Calculated properties

With HSE06 + transition-state theory with a kT/h prefactor, we obtain for an N dangling bond (backed by two Si) near the interface of Si2N2O on Si(001) (0.9 Å into the amorphous Si2N2O from interface 1, total charge -1, reaction: N-H + H in a bond of the channel → bare N + H2) (remark: one path at one site in one model; the bonds that change differ from those named; not checked against measurements) a log10 kf (kf in s⁻¹, ZPE-corrected) at 125 °C of -4.5, a log10 kf (kf in s⁻¹, ZPE-corrected) at 400 °C of 2.8, a log10 of the backward rate constant in s⁻¹, including ZPE correction, at 125 °C of 2.7 and a log10 of the backward rate constant in s⁻¹, including ZPE correction, at 400 °C of 7.1. With r2SCAN + transition-state theory with a kT/h prefactor, we obtain for near-interface regular Hf–O bond, a-HfO2 on a-In3GaZn2O8 (1.7 Å into the amorphous HfO2 from interface 1, total charge 0, reaction: among the atoms of Hf-O + H2, a step that breaks Zn-O and H-H and forms In-H, Zn-O and O-H) (remark: one path at one site in one model; a more direct path may be much lower; not checked against measurements) a log10 kf (kf in s⁻¹, ZPE-corrected) at 125 °C of 8.8, a log10 kf (kf in s⁻¹, ZPE-corrected) at 400 °C of 10.7, a log10 of the backward rate constant in s⁻¹, including ZPE correction, at 125 °C of 8.1 and a log10 of the backward rate constant in s⁻¹, including ZPE correction, at 400 °C of 10.3. With HSE06+D3(BJ) + transition-state theory with a kT/h prefactor, we obtain for a regular Hf-O bond near the interface of amorphous HfO2 on monolayer WS2 (2.2 Å into the amorphous HfO2 from interface 1, total charge 0, reaction: Hf-O + H2 → Hf-H + H-O) (remark: one path at one site in one model; not checked against measurements) a log10 kf (kf in s⁻¹, ZPE-corrected) at 125 °C of 5.4 and a log10 kf (kf in s⁻¹, ZPE-corrected) at 400 °C of 8.7. With HSE06 + transition-state theory with a kT/h prefactor, we obtain for O vacancy in the vicinity of the a-InGa3Zn2O8/a-HfO2 interface (6.3 Å into the amorphous InGa3Zn2O8 from interface 2, total charge +2, reaction: H in the O vacancy + H on a nearby anion → the vacancy + H2) (remark: one path at one site in one model; an end point may not be fully relaxed; may include a change elsewhere in the stack; not checked against measurements) a log10 kf (kf in s⁻¹, ZPE-corrected) at 125 °C of -15.7, a log10 kf (kf in s⁻¹, ZPE-corrected) at 400 °C of -3.8, a log10 of the backward rate constant in s⁻¹, including ZPE correction, at 125 °C of 10.2 and a log10 of the backward rate constant in s⁻¹, including ZPE correction, at 400 °C of 11.5.